First-principles data

amorphous Al2O3 surface with an OH density of 7.2 nm⁻², reaction GeCl4 → GeCl3* + Cl*, supercell area 1.11 nm², p_gas = 10 Pa / transition-state theory on HSE06-D3(BJ)//r2SCAN+rVV10 (remark: r2SCAN+rVV10 missed its lab check on sticking probabilities; a lower path may exist; a product has no bond to the surface, and might desorb; includes a surface proton's move; one patch of a glass that a learned potential made; the product can fall back, so it assumes a further step that takes 1 s; the saddle may be that of another motion; the slab has a lower form; with estimated vibrations) / log10 of the net rate per site in s⁻¹ at 150 °C, ignoring competing reactions -0.2 / log10 of the net rate per site in s⁻¹ at 250 °C, ignoring competing reactions -2.4 / log10 of the net rate per site in s⁻¹ at 350 °C, ignoring competing reactions -4.2 / log10 of the net rate per site in s⁻¹ at 450 °C, ignoring competing reactions -5.5
amorphous SiO2 surface with an OH density of 4.1 nm⁻², reaction O-[C4H12NSi]* + Ru(EtCp)(NC4H4) → O-Ru(NC4H4)* + [C4H12NSi]EtCp (Ru(EtCp)(NC4H4) = (ethylcyclopentadienyl)(pyrrolyl)ruthenium) at a full inhibitor layer of bis(dimethylamino)dimethylsilane (bound by SiMe2(NMe2)2 + H* → SiC4H12N* + C2H7N; 2.1 per nm²), supercell area 1.45 nm², p_gas = 10 Pa / transition-state theory on HSE06-D3(BJ)//r2SCAN+rVV10 (remark: not checked against measurements; a higher saddle may lie on the way; from a constrained structure, not a true saddle; one patch of a glass that a learned potential made; the slab has a lower form; with estimated vibrations) / log10 of the net rate per site in s⁻¹ at 150 °C, ignoring competing reactions -41.0 / log10 of the net rate per site in s⁻¹ at 250 °C, ignoring competing reactions -33.6 / log10 of the net rate per site in s⁻¹ at 350 °C, ignoring competing reactions -28.5
clean (0001) surface of ruthenium, reaction CH3O3S* + H2 → MeSO3H + H* at a full inhibitor layer of methanesulfonic acid (bound by MeSO3H → CH3SO3* + ½ H2; 5.7 per nm²), supercell area 1.57 nm², p_gas = 10 Pa / transition-state theory on r2SCAN+rVV10 (remark: this method missed its lab check on layers' densities and losses; a higher saddle may lie on the way; the loss may only thin the layer; the reference surface relaxed to a lower form) / log10 of the net rate per site in s⁻¹ at 150 °C, ignoring competing reactions -16.4 / log10 of the net rate per site in s⁻¹ at 250 °C, ignoring competing reactions -11.6 / log10 of the net rate per site in s⁻¹ at 350 °C, ignoring competing reactions -8.3 / log10 of the net rate per site in s⁻¹ at 450 °C, ignoring competing reactions -5.9
a-Si3N4 with 4.3 NH2/nm² and 4.3 NH/nm², reaction [C5H7O2]* + Ru(EtCp)2 → EtCp* + [C5H7O2]Ru(EtCp) (Ru(EtCp)2 = bis(ethylcyclopentadienyl)ruthenium) at a full inhibitor layer of acetylacetone (enol) (bound by Hacac + NH2* → C5H7O2* + NH3; 3.4 per nm²), supercell area 1.16 nm², p_gas = 10 Pa / transition-state theory on ωB97M-V//r2SCAN+rVV10 (remark: not checked against measurements; from a constrained structure, not a true saddle; its edge-sharing tetrahedra may be unusually reactive; one patch of a glass that a learned potential made; the final products' energy is unknown; the slab has a lower form; with estimated vibrations) / log10 of the net rate per site in s⁻¹ at 150 °C, ignoring competing reactions -88.0 / log10 of the net rate per site in s⁻¹ at 250 °C, ignoring competing reactions -71.5 / log10 of the net rate per site in s⁻¹ at 350 °C, ignoring competing reactions -60.2